Calculated properties

At the vdW-DF-C09 level, Ga2LaSiGe (space group P3m1, No. 156) (remark: doubtful: it includes the strain energy of another functional's geometry) shows a LaGa2Ge2–LaGa2Si2 mixing energy (P-3m1 endmembers as reference) of -0.923 meV/atom.
At the PET-OMat-S (machine-learned potential) level, YbCs2Cl4 (space group I4/mmm, No. 139) shows a c44 of 4.23 GPa, a Poisson's ratio (Hill) of 0.328, a vL (polycrystal) of 2.507 km s⁻¹, a polycrystalline shear wave velocity of 1.267 km s⁻¹ and an elastic-constant Debye temperature TD of 129.2 K.
According to HSE, W5Ta2Al (space group Pm, No. 6) has a density of states within about 0.4 eV of the Fermi energy of 0.448 states/eV per atom.
At the HSE level, a thin film exposing the (11-20) face of vanadium aluminum carbide (thickness: approx. 7 Å, indexing: ordered cell, substitution: Sn for outermost Al) shows a calculated energy gap of 0.0 eV.
At the MACE-MPA-0 (machine-learned potential) level, VCaAs2O8 (space group C2/m, No. 12) shows a minimum optical phonon frequency ω_min at the Γ point (imaginary modes negative) of 39.71 cm^-1.
At the HISS level, a (1 0 0)-oriented NiMn3 surface (space group I4/mmm, No. 139) (3.5 Å thick) (remark: doubtful) shows a density of states within about 0.2 eV of the Fermi energy of 0.273 states/eV per atom and a spin polarisation in the vicinity of the Fermi level of -5.07 %.
According to r²SCAN, h-tungsten trioxide (space group P6_3/mcm, No. 193) has a formation enthalpy of -2.3 eV/atom. In the lab, WO3 (monoclinic, P21/c) shows a formation enthalpy of -842.7 kJ/mol (298 K).
According to HSE, germanium-site aluminum (site 1 of 3) in Ge3Si (space group P2_1/m, No. 11) (1/48 substitution) has a calculated largest spacing between adjacent energy levels near the Fermi level of 0.553 eV and a calculated highest occupied to lowest unoccupied eigenvalue gap of 0.000 eV.